Calculated properties

## amorphous InGaZnO4 of low density (4.75 g/cm³), O atom (bonded to 2 In and 2 Zn; 3.57 Å from the defect) at interstitial H (charge -1; as H on metal; nearest metals In at 1.8 Å, Ga at 2.8 Å, In at 3.1 Å, In at 3.1 Å and Zn at 3.2 Å)
r²SCAN results
remark: such values missed their lab check; a learned potential made the glass; usually not the lowest form at this charge; the sign means little, as η is near 1
quadrupole coupling C_Q of ¹⁷O: 1.46 MHz
field-gradient asymmetry η: 0.94